Relaxed structures from a DFT study of these cases:
- Si on Ga's site with added H near the interface of Al2O3 on GaN(0001)
- Si on Ga's site near the interface of Al2O3 on GaN(0001)

They can include metastable forms and reference structures, such as a clean host or a free molecule. Learned potentials proposed many of the starting structures, and made any amorphous part.

A periodic cell (Al52Ga74H5N75O79Si, charge +2), relaxed in HSE06:
286
Lattice="11.4785 0 0 -0.4415 11.47 0 -0.3313 -0.3754 23.6772" pbc="T T T"
N 7.814 5.472 0.024
N 0.801 10.106 0.022
N 8.731 2.46 0.118
N 2.519 3.995 0.073
N 10.962 4.747 0.072
N 6.915 8.549 0.14
N 6.526 0.166 0.241
N 0.337 1.667 0.2
N 4.74 6.256 0.18
N 1.707 7.031 0.22
N 3.881 9.354 0.193
N 9.145 10.921 0.257
N 10.027 7.82 0.418
Ga 5.145 1.478 0.672
Ga 2.156 2.19 0.697
Ga 7.324 3.714 0.67
Ga 4.299 4.457 0.747
Ga 9.539 5.856 0.707
Ga 0.446 8.373 0.732
Ga 2.546 10.635 0.747
Ga 8.28 0.744 0.846
Ga 10.478 2.981 0.755
Ga 1.217 5.222 0.779
Ga 6.538 6.74 0.767
Ga 3.487 7.561 0.827
Ga 8.577 9.179 0.807
Ga 5.632 9.831 0.826
Ga 10.96 11.328 0.795
Ga 10.025 7.775 2.573
N 5.174 1.43 2.671
N 2.106 2.199 2.677
N 10.503 2.957 2.717
N 7.386 3.72 2.679
N 4.297 4.486 2.717
N 1.216 5.271 2.745
N 9.592 5.946 2.688
N 6.523 6.782 2.733
N 0.366 8.322 2.701
N 2.518 10.607 2.732
N 8.285 0.682 2.777
N 3.412 7.556 2.778
N 8.692 9.106 2.757
N 5.641 9.844 2.768
N 10.955 11.347 2.754
Ga 3.422 0.932 3.345
Ga 5.629 3.206 3.332
Ga 6.502 0.18 3.367
Ga 0.355 1.685 3.357
Ga 8.722 2.478 3.365
Ga 2.543 3.974 3.357
Ga 10.943 4.729 3.378
Ga 7.822 5.488 3.355
Ga 4.752 6.263 3.358
Ga 1.647 7.043 3.392
Ga 6.947 8.555 3.404
Ga 3.865 9.353 3.377
Ga 0.78 10.079 3.402
Ga 9.175 10.882 3.396
H 10.296 7.899 4.59
N 6.521 0.178 5.317
N 3.406 0.921 5.307
N 0.356 1.654 5.318
N 8.745 2.469 5.322
N 5.64 3.225 5.294
N 2.525 4.007 5.321
N 10.944 4.742 5.333
N 7.872 5.535 5.309
N 4.744 6.297 5.314
N 7.005 8.58 5.347
N 3.878 9.354 5.327
N 9.191 10.871 5.343
N 1.559 7.152 5.403
N 0.758 9.941 5.407
N 10.239 7.855 5.597
Ga 4.313 4.498 5.935
Ga 8.286 0.688 5.967
Ga 5.185 1.443 5.952
Ga 2.102 2.204 5.984
Ga 10.513 2.938 5.983
Ga 7.408 3.735 5.954
Ga 1.207 5.26 6.011
Ga 9.62 5.966 6.015
Ga 6.532 6.794 5.961
Ga 3.445 7.582 5.971
Ga 8.729 9.136 6.036
Ga 5.652 9.87 5.966
Ga 2.566 10.617 5.992
Ga 10.942 11.365 6.016
Si 0.423 8.335 6.074
N 0.382 8.317 7.829
N 8.304 0.667 7.913
N 5.182 1.448 7.892
N 2.101 2.2 7.935
N 10.528 2.948 7.935
N 7.422 3.742 7.897
N 4.318 4.511 7.87
N 9.617 6.015 7.935
N 6.551 6.813 7.896
N 3.437 7.573 7.903
N 5.645 9.877 7.905
N 2.542 10.626 7.924
N -0.066 -0.105 7.954
N 1.219 5.263 7.961
N 8.774 9.093 7.952
Ga 8.743 2.453 8.548
Ga 5.642 3.232 8.508
Ga 4.782 6.293 8.501
Ga 6.978 8.612 8.542
Ga 6.52 0.203 8.562
Ga 3.433 0.937 8.591
Ga 0.356 1.67 8.643
Ga 2.581 3.975 8.553
Ga 10.912 4.734 8.605
Ga 7.842 5.523 8.579
Ga 1.707 7.04 8.587
Ga 10.067 7.783 8.593
Ga 3.88 9.366 8.553
Ga 0.81 10.103 8.627
Ga 9.198 10.89 8.609
N 5.64 3.254 10.428
N 4.792 6.32 10.415
N 6.496 0.252 10.501
N 3.404 0.924 10.536
N 8.751 2.457 10.476
N 2.608 3.979 10.503
N 7.822 5.535 10.528
N 1.704 7.034 10.545
N 10.091 7.757 10.526
N 6.998 8.668 10.461
N 3.863 9.379 10.479
N 9.228 10.89 10.54
N 0.351 1.633 10.626
N 10.885 4.742 10.56
N 0.808 10.01 10.569
Ga 1.233 5.216 11.014
Ga 7.399 3.717 11.06
Ga 4.388 4.554 11.078
Ga 6.52 6.87 11.092
Ga 3.505 7.592 11.089
Ga 8.784 9.112 11.105
Ga 5.641 9.93 11.075
Ga 8.285 0.679 11.184
Ga 5.154 1.522 11.17
Ga 2.131 2.214 11.204
Ga 10.481 2.926 11.161
Ga 2.549 10.612 11.218
Ga 9.545 6.021 11.284
Ga 0.35 8.235 11.271
Ga -0.499 11.271 11.314
H 8.323 0.635 12.721
O 1.098 5.037 12.836
O 6.602 7.398 12.847
O 4.79 1.936 12.938
O 7.323 3.36 12.873
O 4.79 4.777 12.916
O 3.911 7.52 12.88
O 9.1 8.96 12.924
O 5.336 10.018 12.88
O 1.845 2.461 13.031
O 10.403 3.01 13.088
O 9.051 6.141 13.134
O -0.227 10.711 13.102
O 2.559 10.824 13.092
O 0.238 7.847 13.153
Al 8.161 7.681 13.679
Al 5.61 3.297 13.75
Al 0.525 3.593 13.791
Al 5.313 8.41 13.814
Al 8.727 2.91 13.901
Al 4.069 6.083 13.903
Al 0.859 6.385 13.946
Al 4.164 10.922 13.95
Al 10.586 9.211 14.085
Al 1.145 11.11 14.338
Al 2.86 2.381 14.505
O 2.466 6.19 14.73
O 8.674 1.337 14.758
O -0.265 5.245 14.839
Al 9.359 5.742 14.916
O 6.982 8.636 14.856
O 5.555 0.488 15.011
O 4.134 3.572 14.992
O 4.276 9.444 14.976
O 5.095 6.877 15.068
O 9.632 7.627 15.109
O 3.079 0.723 15.197
O 0.454 0.759 15.229
O 6.674 2.986 15.221
O 8.972 4.04 15.184
O 0.703 9.572 15.229
O 9.458 10.268 15.222
O 1.381 3.133 15.339
Al 10.173 0.526 15.387
Al 7.043 1.183 15.591
O 7.549 5.967 15.694
Al 7.977 9.658 15.935
Al 6.511 7.344 16.133
Al 7.459 4.241 16.288
Al 4.521 0.851 16.497
Al 2.487 6.525 16.464
Al 0.652 2.029 16.646
Al -0.096 5.161 16.636
O 7.265 11.103 16.558
Al 4.327 3.957 16.719
Al 4.104 9.189 16.664
O 10.346 1.561 16.81
O 0.773 6.672 16.77
O 2.656 8.226 16.845
Al 0.959 8.938 16.863
O 9.777 5.837 16.992
Al 9.588 7.611 17.027
O 7.964 8.307 17.097
O 6.162 1.453 17.206
O 3.811 2.363 17.28
O 5.903 4.524 17.36
O 3.194 5.213 17.401
O 5.346 8.074 17.363
O 10.737 8.889 17.439
O 0.118 3.673 17.527
O 3.998 10.772 17.475
O 8.497 3.846 17.782
Al 9.502 2.458 18.031
Al 7.131 0.355 18.071
O 1.515 1.434 18.151
O 1.523 9.81 18.452
O 8.494 1.159 18.747
Al 9.059 5.365 18.721
Al 3.278 2.31 18.961
O 9.676 7.195 19.031
Al 5.058 7.681 19.065
Al 10.285 9.339 19.097
Al 1.542 -0.038 19.172
Al 5.868 4.635 19.18
O 5.913 10.784 19.259
O -0.63 11.051 19.279
Al 0.323 3.471 19.371
O 2.152 3.683 19.393
Al 2.902 5.335 19.37
O 4.623 6.013 19.412
O 1.617 6.646 19.441
O 3.736 8.814 19.447
O 8.705 10.119 19.445
Al 4.095 10.65 19.366
O 10.542 2.227 19.471
O 3.385 0.588 19.602
O 10.673 4.945 19.57
Al 1.924 8.449 19.644
Al 9.87 0.525 19.684
O 4.806 3.261 19.671
O 7.508 5.208 19.714
Al -0.239 6.687 19.87
Al 7.114 9.676 19.874
O 6.483 8.088 19.957
O 0.079 8.527 20.107
O 1.571 -0.294 21.125
O 0.535 3.582 21.308
O 3.014 5.156 21.313
O 3.968 10.617 21.338
O 9.328 0.651 21.414
O 6.718 2.082 21.364
Al 5.224 2.934 21.533
O 5.775 4.766 21.54
O 2.019 8.631 21.472
O 3.405 2.273 21.559
O 8.932 3.857 21.588
Al 7.569 5.12 21.625
O 10.772 6.344 21.624
Al 3.152 0.448 21.662
Al 0.467 9.589 21.742
O 7.228 9.75 21.65
Al 2.233 3.633 21.838
Al 10.598 4.508 21.824
O 8.009 6.913 21.775
O 4.808 7.632 21.755
O 10.018 9.237 21.826
Al 8.331 2.137 21.904
Al 6.604 8.061 21.873
Al 4.456 5.889 21.986
Al 3.643 8.995 21.999
Al 8.758 10.484 22.102
Al 9.603 7.521 22.214
H 6.228 -0.241 22.899
H -0.014 1.27 22.857
H 1.412 6.66 22.879
N 3.083 0.506 23.658
N 5.242 2.853 23.664

A periodic cell (Al52Ga74H5N75O79Si, charge +1, net moment 1 μB), relaxed in HSE06:
286
Lattice="11.4785 0 0 -0.4415 11.47 0 -0.3313 -0.3754 23.6772" pbc="T T T"
N 0.796 10.114 0.021
N 8.746 2.471 0.119
N 2.525 4.021 0.088
N 10.963 4.802 0.14
N 7.869 5.509 0.055
N 6.543 0.189 0.232
N 0.337 1.702 0.197
N 4.756 6.274 0.167
N 6.967 8.564 0.156
N 3.909 9.385 0.178
N 1.69 7.077 0.255
N 10.039 7.84 0.28
N 9.158 10.898 0.283
Ga 5.162 1.498 0.67
Ga 2.16 2.207 0.697
Ga 7.357 3.75 0.673
Ga 4.314 4.48 0.749
Ga 2.546 10.64 0.73
Ga 8.304 0.744 0.843
Ga 10.479 3.023 0.772
Ga 1.232 5.259 0.814
Ga 9.583 6.017 0.807
Ga 6.561 6.759 0.768
Ga 3.499 7.593 0.791
Ga 0.335 8.384 0.776
Ga 5.676 9.844 0.813
Ga 10.967 11.354 0.79
Ga 8.688 9.094 0.879
N 5.187 1.456 2.667
N 2.11 2.214 2.672
N 10.51 2.99 2.727
N 7.402 3.746 2.683
N 4.305 4.501 2.719
N 6.535 6.795 2.736
N 3.462 7.591 2.731
N 0.34 8.381 2.704
N 2.536 10.63 2.714
N 10.954 11.391 2.745
N 8.294 0.706 2.772
N 1.244 5.312 2.785
N 9.632 6.038 2.778
N 8.737 9.097 2.817
N 5.666 9.871 2.753
Ga 3.434 0.948 3.332
Ga 5.643 3.23 3.333
Ga 4.763 6.281 3.344
Ga 1.68 7.139 3.287
Ga 6.514 0.202 3.358
Ga 0.355 1.712 3.358
Ga 8.729 2.497 3.365
Ga 2.552 3.981 3.369
Ga 10.955 4.757 3.401
Ga 7.851 5.513 3.361
Ga 10.087 7.827 3.365
Ga 6.963 8.576 3.394
Ga 3.892 9.383 3.354
Ga 0.788 10.131 3.38
Ga 9.176 10.9 3.39
N 1.656 7.591 5.216
N 6.523 0.194 5.308
N 3.429 0.888 5.294
N 0.341 1.676 5.323
N 8.717 2.457 5.322
N 5.645 3.235 5.298
N 2.569 3.858 5.322
N 7.881 5.544 5.319
N 4.731 6.296 5.306
N 6.999 8.581 5.342
N 3.927 9.402 5.307
N 9.172 10.885 5.342
N 10.906 4.679 5.354
N 10.234 7.868 5.377
N 0.716 10.073 5.389
H 1.497 6.601 5.577
Ga 5.187 1.449 5.945
Ga 4.299 4.491 5.937
Ga 6.531 6.793 5.947
Ga 3.501 7.649 5.949
Ga 11.348 -0.061 6.012
Ga 8.272 0.683 5.963
Ga 2.115 2.111 5.991
Ga 10.465 2.909 5.993
Ga 7.411 3.748 5.952
Ga 9.658 6.014 5.982
Si 0.322 8.461 5.962
Ga 8.759 9.106 5.975
Ga 5.677 9.891 5.956
Ga 2.568 10.606 5.973
Ga 1.185 4.935 6.129
N 0.352 8.311 7.74
N 8.286 0.654 7.913
N 5.172 1.438 7.891
N 2.094 2.162 7.948
N 7.416 3.733 7.9
N 4.303 4.493 7.877
N 9.615 6.008 7.918
N 6.532 6.803 7.887
N 3.418 7.557 7.878
N 8.768 9.078 7.913
N 5.634 9.868 7.899
N 2.536 10.606 7.911
N -0.082 -0.109 7.955
N 10.505 2.92 7.951
N 1.191 5.162 8.07
Ga 5.637 3.222 8.506
Ga 4.763 6.279 8.488
Ga 1.672 7.004 8.514
Ga 6.975 8.602 8.514
Ga 3.868 9.347 8.541
Ga 6.507 0.189 8.559
Ga 3.43 0.908 8.594
Ga 8.723 2.432 8.554
Ga 2.594 3.92 8.601
Ga 10.864 4.705 8.635
Ga 7.835 5.521 8.559
Ga 10.063 7.777 8.554
Ga 0.796 10.081 8.591
Ga 9.184 10.871 8.586
Ga 0.344 1.654 8.655
N 5.634 3.243 10.428
N 4.776 6.304 10.406
N 6.99 8.656 10.438
N 6.484 0.234 10.498
N 3.399 0.905 10.54
N 8.737 2.438 10.485
N 2.611 3.95 10.541
N 7.81 5.528 10.515
N 1.684 7.016 10.5
N 10.083 7.745 10.499
N 3.852 9.357 10.47
N 0.8 9.991 10.543
N 9.215 10.873 10.521
N 0.345 1.619 10.64
N 10.855 4.724 10.587
Ga 1.218 5.198 10.993
Ga 7.392 3.71 11.055
Ga 4.386 4.542 11.088
Ga 6.505 6.863 11.069
Ga 3.48 7.569 11.069
Ga 8.776 9.095 11.079
Ga 5.629 9.91 11.063
Ga 8.274 0.655 11.178
Ga 5.151 1.509 11.168
Ga 2.127 2.189 11.23
Ga 10.466 2.905 11.172
Ga 0.341 8.216 11.242
Ga 2.538 10.592 11.204
Ga 9.527 6.016 11.278
Ga -0.511 11.249 11.29
H 8.311 0.598 12.716
O 1.104 5.028 12.828
O 6.579 7.398 12.824
O 4.801 1.927 12.934
O 7.318 3.363 12.872
O 4.778 4.773 12.925
O 3.873 7.499 12.869
O 9.087 8.944 12.901
O 5.313 9.999 12.87
O 1.835 2.447 13.057
O 10.394 2.996 13.095
O 9.028 6.139 13.128
O 0.235 7.838 13.138
O -0.237 10.69 13.077
O 2.549 10.828 13.081
Al 5.603 3.295 13.749
Al 8.136 7.676 13.659
Al 0.511 3.592 13.795
Al 5.286 8.391 13.802
Al 8.718 2.906 13.899
Al 4.035 6.073 13.911
Al 0.846 6.372 13.935
Al 4.153 10.908 13.943
Al 10.572 9.192 14.065
Al 1.128 11.123 14.303
Al 2.836 2.389 14.541
O 8.66 1.33 14.748
O -0.283 5.233 14.822
O 2.436 6.194 14.756
O 6.97 8.63 14.841
Al 9.34 5.746 14.912
O 5.543 0.472 15.008
O 4.124 3.574 14.999
O 5.085 6.877 15.047
O 4.246 9.428 14.969
O 9.65 7.63 15.093
O 3.06 0.727 15.206
O 0.426 0.77 15.18
O 6.667 2.978 15.221
O 8.975 4.032 15.181
O 0.705 9.606 15.222
O 9.445 10.249 15.195
Al 10.149 0.503 15.368
O 1.355 3.138 15.362
Al 7.033 1.172 15.588
O 7.527 5.953 15.652
Al 7.969 9.645 15.927
Al 6.504 7.333 16.115
Al 7.465 4.231 16.287
Al 4.514 0.839 16.498
Al 2.427 6.492 16.504
Al 0.624 1.977 16.639
Al -0.158 5.075 16.629
O 7.271 11.099 16.551
Al 4.346 3.956 16.726
Al 4.071 9.162 16.659
O 10.332 1.457 16.832
O 2.591 8.217 16.842
O 0.749 6.512 16.881
Al 0.972 9.081 16.881
O 9.732 5.833 16.953
Al 9.616 7.615 17.018
O 7.97 8.282 17.07
O 6.157 1.436 17.2
O 3.819 2.361 17.281
O 5.328 8.058 17.346
O 5.922 4.521 17.364
O 3.232 5.213 17.412
O 10.762 8.906 17.432
O -0.003 3.568 17.509
O 3.982 10.755 17.461
O 8.509 3.829 17.77
Al 9.563 2.466 18.024
Al 7.156 0.366 18.07
O 1.511 1.405 18.123
O 1.548 9.854 18.465
Al 9.063 5.364 18.695
O 8.501 1.19 18.751
Al 3.289 2.325 18.964
O 9.695 7.22 18.998
Al 5.069 7.689 19.062
Al 10.273 9.319 19.11
Al 1.533 -0.018 19.2
Al 5.89 4.644 19.19
O 5.911 10.804 19.249
O -0.631 11.033 19.309
Al 0.308 3.48 19.386
O 2.133 3.684 19.36
Al 2.929 5.327 19.374
O 4.649 6.021 19.422
O 3.744 8.823 19.431
O 8.685 10.128 19.375
Al 4.094 10.663 19.355
O 10.561 2.209 19.502
O 10.706 4.968 19.451
O 1.67 6.651 19.456
O 3.393 0.612 19.601
Al 1.939 8.454 19.645
Al 9.862 0.514 19.683
O 4.802 3.286 19.672
O 7.534 5.204 19.706
Al -0.2 6.674 19.813
O 6.488 8.111 19.945
Al 7.112 9.698 19.873
O 0.107 8.511 20.078
O 1.582 -0.269 21.13
O 0.535 3.637 21.32
O 3.046 5.147 21.306
O 3.978 10.637 21.322
O 9.319 0.641 21.417
O 6.734 2.112 21.359
O 5.807 4.782 21.542
O 2.034 8.662 21.466
O 3.406 2.297 21.561
Al 5.237 2.957 21.551
O 8.967 3.87 21.598
Al 7.602 5.135 21.644
O 10.779 6.327 21.558
O 7.24 9.764 21.643
Al 3.164 0.468 21.667
O 8.011 6.924 21.726
O 10.027 9.269 21.747
Al 0.474 9.607 21.748
O 4.827 7.652 21.753
Al 8.348 2.147 21.905
Al 2.236 3.655 21.864
Al 10.611 4.533 21.924
Al 6.627 8.076 21.888
Al 4.482 5.904 21.977
Al 3.661 9.018 21.994
Al 9.618 7.532 22.129
Al 8.765 10.484 22.136
H 6.245 -0.214 22.89
H -0.019 1.307 22.855
H 1.359 6.704 22.913
N 3.094 0.525 23.655
N 5.262 2.879 23.663

A periodic cell (Al52Ga74H5N75O79Si, charge +1, net moment 1 μB), relaxed in HSE06:
286
Lattice="11.4785 0 0 -0.4415 11.47 0 -0.3313 -0.3754 23.6772" pbc="T T T"
N 0.795 10.092 0.038
N 8.741 2.459 0.119
N 2.525 4.007 0.08
N 10.954 4.789 0.133
N 7.863 5.501 0.054
N 6.539 0.175 0.236
N 0.336 1.688 0.202
N 4.747 6.269 0.177
N 6.966 8.556 0.16
N 3.903 9.366 0.194
N 1.686 7.061 0.253
N 10.043 7.832 0.291
N 9.157 10.889 0.289
Ga 5.159 1.486 0.671
Ga 2.16 2.198 0.698
Ga 7.354 3.741 0.672
Ga 4.311 4.47 0.747
Ga 2.543 10.63 0.738
Ga 8.3 0.733 0.847
Ga 10.475 3.01 0.768
Ga 1.225 5.244 0.798
Ga 9.577 6.008 0.804
Ga 6.555 6.752 0.77
Ga 3.48 7.575 0.818
Ga 0.342 8.357 0.806
Ga 5.672 9.831 0.819
Ga 10.967 11.337 0.796
Ga 8.688 9.083 0.885
N 5.183 1.443 2.669
N 2.112 2.208 2.676
N 10.504 2.973 2.725
N 7.398 3.735 2.681
N 4.306 4.494 2.716
N 6.527 6.79 2.737
N 0.356 8.332 2.744
N 2.533 10.621 2.72
N 8.29 0.694 2.778
N 1.228 5.272 2.753
N 9.619 6.029 2.772
N 3.427 7.564 2.767
N 8.739 9.085 2.823
N 5.658 9.856 2.76
N 10.959 11.37 2.751
Ga 3.43 0.94 3.337
Ga 5.64 3.219 3.328
Ga 6.509 0.189 3.361
Ga 0.357 1.698 3.354
Ga 8.726 2.488 3.366
Ga 2.55 3.981 3.356
Ga 10.941 4.746 3.381
Ga 7.84 5.505 3.356
Ga 4.76 6.274 3.353
Ga 1.658 7.056 3.372
Ga 10.084 7.811 3.384
Ga 6.963 8.568 3.399
Ga 3.88 9.362 3.354
Ga 0.79 10.096 3.381
Ga 9.178 10.889 3.392
N 6.518 0.186 5.312
N 3.404 0.922 5.303
N 0.353 1.668 5.317
N 8.74 2.473 5.324
N 5.64 3.23 5.293
N 2.528 4.004 5.32
N 10.94 4.739 5.337
N 7.865 5.54 5.313
N 4.736 6.302 5.312
N 7.002 8.583 5.346
N 3.894 9.363 5.301
N 9.182 10.883 5.342
N 1.548 7.126 5.367
N 10.225 7.852 5.392
N 0.73 9.97 5.37
Ga 5.181 1.446 5.944
Ga 7.41 3.745 5.947
Ga 4.312 4.503 5.927
Ga 6.526 6.8 5.95
Ga 3.426 7.591 5.949
Ga 11.374 -0.096 5.995
Ga 8.283 0.688 5.959
Ga 2.1 2.206 5.975
Ga 10.507 2.948 5.977
Ga 1.202 5.258 5.991
Ga 9.633 6.021 5.969
Si 0.37 8.325 5.984
Ga 8.77 9.103 5.978
Ga 5.659 9.873 5.951
Ga 2.553 10.608 5.971
H 2.098 8.837 6.868
N 0.325 8.305 7.786
N -0.076 -0.098 7.94
N 8.293 0.67 7.909
N 5.175 1.451 7.888
N 2.093 2.206 7.931
N 10.52 2.948 7.934
N 7.415 3.741 7.894
N 4.312 4.509 7.867
N 1.212 5.262 7.95
N 9.607 6.017 7.908
N 6.541 6.813 7.89
N 3.434 7.564 7.908
N 8.764 9.092 7.917
N 5.634 9.881 7.896
N 2.535 10.643 7.928
Ga 8.736 2.453 8.538
Ga 5.637 3.233 8.501
Ga 2.572 3.981 8.544
Ga 4.78 6.285 8.495
Ga 6.973 8.616 8.514
Ga 3.876 9.369 8.547
Ga 6.511 0.204 8.552
Ga 3.426 0.952 8.588
Ga 0.349 1.671 8.631
Ga 10.9 4.74 8.582
Ga 7.839 5.524 8.556
Ga 1.678 7.043 8.56
Ga 10.041 7.78 8.568
Ga 0.787 10.096 8.598
Ga 9.188 10.884 8.579
N 5.631 3.257 10.423
N 4.783 6.318 10.411
N 6.99 8.669 10.44
N 6.487 0.25 10.495
N 3.397 0.93 10.535
N 8.741 2.458 10.469
N 2.598 3.982 10.499
N 10.875 4.744 10.546
N 7.815 5.536 10.512
N 1.689 7.037 10.527
N 10.079 7.756 10.51
N 3.855 9.378 10.475
N 0.799 10.007 10.548
N 9.219 10.887 10.518
N 0.346 1.634 10.62
Ga 7.391 3.72 11.049
Ga 1.221 5.22 11.001
Ga 10.473 2.928 11.146
Ga 4.378 4.555 11.075
Ga 6.513 6.873 11.071
Ga 3.491 7.588 11.076
Ga 8.775 9.111 11.084
Ga 5.634 9.927 11.065
Ga 8.28 0.676 11.166
Ga 5.15 1.523 11.165
Ga 2.122 2.219 11.205
Ga 2.538 10.614 11.2
Ga 9.535 6.022 11.268
Ga 0.337 8.236 11.254
Ga -0.509 11.268 11.289
H 8.323 0.63 12.704
O 1.096 5.04 12.828
O 6.589 7.4 12.827
O 4.797 1.935 12.932
O 7.315 3.369 12.866
O 4.765 4.776 12.917
O 3.883 7.51 12.873
O 9.088 8.957 12.905
O 5.324 10.005 12.873
O 1.839 2.469 13.037
O 10.394 3.012 13.074
O 9.039 6.141 13.122
O 0.233 7.85 13.147
O -0.235 10.702 13.076
O 2.553 10.834 13.079
Al 5.601 3.301 13.745
Al 8.147 7.679 13.661
Al 0.509 3.599 13.789
Al 5.297 8.395 13.804
Al 8.72 2.907 13.886
Al 4.037 6.079 13.909
Al 0.843 6.382 13.941
Al 4.157 10.907 13.941
Al 10.575 9.204 14.067
Al 1.132 11.13 14.305
Al 2.839 2.395 14.524
O 8.661 1.333 14.743
O -0.283 5.234 14.823
O 2.438 6.199 14.752
O 6.973 8.631 14.843
Al 9.341 5.744 14.909
O 5.54 0.476 15.006
O 4.124 3.578 14.996
O 5.089 6.876 15.047
O 4.252 9.43 14.969
O 9.646 7.629 15.093
O 3.055 0.735 15.201
O 0.424 0.775 15.178
O 6.664 2.979 15.216
O 8.974 4.03 15.174
O 0.705 9.613 15.224
O 9.447 10.253 15.2
Al 10.149 0.508 15.368
O 1.356 3.139 15.35
Al 7.031 1.175 15.584
O 7.53 5.951 15.652
Al 7.971 9.645 15.93
Al 6.506 7.332 16.116
Al 7.465 4.229 16.282
Al 4.511 0.841 16.496
Al 2.43 6.495 16.501
O 7.268 11.099 16.548
Al 0.628 1.982 16.636
Al -0.153 5.079 16.63
Al 4.343 3.955 16.724
Al 4.074 9.163 16.659
O 10.332 1.464 16.83
O 2.595 8.219 16.838
O 0.748 6.523 16.868
Al 0.972 9.075 16.881
O 9.734 5.83 16.954
Al 9.615 7.611 17.019
O 7.971 8.282 17.072
O 6.156 1.437 17.198
O 3.817 2.361 17.282
O 5.33 8.058 17.346
O 5.92 4.519 17.362
O 3.226 5.211 17.409
O 10.761 8.903 17.433
O 0.013 3.573 17.508
O 3.981 10.756 17.46
O 8.508 3.826 17.767
Al 9.553 2.459 18.026
Al 7.15 0.361 18.069
O 1.511 1.402 18.124
O 1.545 9.847 18.467
Al 9.061 5.36 18.696
O 8.497 1.181 18.752
Al 3.289 2.319 18.966
O 9.693 7.215 18.998
Al 5.068 7.684 19.062
Al 10.274 9.316 19.111
Al 1.532 -0.024 19.201
Al 5.888 4.64 19.187
O 5.908 10.798 19.249
O -0.633 11.03 19.309
Al 0.307 3.475 19.382
O 2.134 3.679 19.365
Al 2.927 5.324 19.375
O 4.647 6.016 19.417
O 3.741 8.816 19.428
O 8.685 10.121 19.379
Al 4.09 10.655 19.357
O 10.557 2.206 19.497
O 10.703 4.962 19.454
O 1.665 6.645 19.454
O 3.39 0.603 19.603
Al 1.936 8.449 19.649
Al 9.86 0.508 19.685
O 4.803 3.28 19.673
O 7.53 5.2 19.706
Al -0.205 6.669 19.817
O 6.485 8.106 19.948
Al 7.11 9.694 19.876
O 0.104 8.505 20.082
O 1.578 -0.282 21.136
O 0.532 3.628 21.316
O 3.044 5.142 21.307
O 3.973 10.623 21.328
O 9.318 0.634 21.419
O 6.729 2.102 21.358
O 5.802 4.777 21.547
O 2.032 8.65 21.471
O 3.405 2.286 21.559
Al 5.235 2.95 21.55
O 8.959 3.861 21.595
Al 7.597 5.129 21.646
O 10.776 6.32 21.56
O 7.24 9.758 21.647
Al 3.162 0.457 21.67
O 8.012 6.919 21.731
O 4.826 7.645 21.758
O 10.028 9.262 21.756
Al 0.472 9.594 21.759
Al 8.343 2.138 21.906
Al 2.234 3.646 21.857
Al 10.604 4.523 21.917
Al 6.627 8.07 21.891
Al 4.476 5.899 21.988
Al 3.657 9.006 22.007
Al 9.62 7.526 22.139
Al 8.764 10.478 22.141
H 6.243 -0.229 22.894
H -0.018 1.29 22.86
H 1.359 6.706 22.912
N 3.091 0.513 23.657
N 5.259 2.868 23.663
